DFT results

B1 LiF (100) covered by cubic SrO (100) / r²SCAN+rVV10 with HSE06 band edges / valence offset (film less substrate): 4.68 eV / conduction offset (film less substrate): -2.39 eV